Computed values

(11-20)-oriented Ga2In2STe3 surface (R3m, rhombohedral), 4.1 Å film; r2SCAN; ionisation energy: 5.4 eV